DFT results

## D024 TiPd₃ (P6₃/mmc), (0001) facet
DFT-r2SCAN results
E_ad (intact H₂S, r2SCAN): -0.60 eV

## Cd1 In1 Sb1 Te1 (R3m), (011̄8) facet
HSE06, as a correction to r²SCAN+rVV10 results
ionization energy I from DFT-HSE06: 5.13 eV
E_vac − E_C (HSE06): 4.13 eV

## La1 O12 Sc4 Y3 (Pm)
the study of doping limits (r²SCAN, against HSE06's band edges) results
p-type pinning energy relative to the VBM: 0.79 eV

## Sr24Ca7ZnO32 (R3m)
PBE0 results
net spin moment: 0.00 μ_B/atom

## Hf6 N2 O1 (P3̄1m)
r²SCAN+rVV10 results
formation energy from the elements: -1.57 eV/atom

## Ni15 O24 Ti4 (P3̄m1)
DFT-r2SCAN results
maximum atomic magnetic moment μ_max: 1.63 μB
magnetization: 0.44 T
ferromagnetic stabilization energy relative to the lowest competing magnetic order: -71 meV per magnetic atom

## F7 O1 P1 Sn1 (Pbca), Si dopant on a P site
the study of a defect (r²SCAN+rVV10, along one configuration coordinate) results
HR factor of the defect: 56.7
RT width of the acceptor PL band: 1.003 eV

## Ga1 Sc2 Te1 (Cmcm)
DFT-r2SCAN results
formation energy from the elements: -1.02 eV/atom

## Si1 Te3 (Pnma)
r²SCAN+rVV10 results
theoretical density: 5.09 g/cm³
energy relative to competing phases: 74 meV atom⁻¹
E_coh: 3.05 eV/atom

## MgBeSi2P4 (I-4)
DFT-HSE06 results
calculated direct band gap: 1.97 eV

## Cd1 P1 Sb1 Sr2 (Cmc2₁)
HSE06 with spin-orbit coupling where it matters, at 300 K results
HSE06 hole DOS mass: 0.61 mₑ

## MgNiO2 (P4/mmm)
r²SCAN+U results
net spin moment: 0.00 μ_B/atom

## SbAs3Se6 (P-1)
G0W0 from r²SCAN (with r²SCAN's spin-orbit coupling added) results
calculated lowest direct G₀W₀ quasiparticle gap including SOC: 2.25 eV
calculated ΔE_g (direct minus fundamental, SOC-corrected G0W0): 0.22 eV

## Ba2 O8 V2 Zn1 (P2₁/c)
r²SCAN+U, scaled to measurement results
r2SCAN+U-derived photon energy of Mn(II) emission: 2.06 eV

## Hf2AuAl3 (R-3m), (11-23) surface
DFT-r2SCAN results
E_vac − E_F: 4.16 eV

## Sr3Si2As4 (C2/c), element: Li
DFT-HSE06 results
average binding energy of interstitial Li: 0.11 eV
average lithium insertion voltage: 0.11 V
volumetric strain ΔV/V_0 due to filling with Li: 12.2 %
energy above the convex hull of competing phases when fully loaded with lithium: 137 meV atom⁻¹
calculated band gap after filling with lithium: 1.05 eV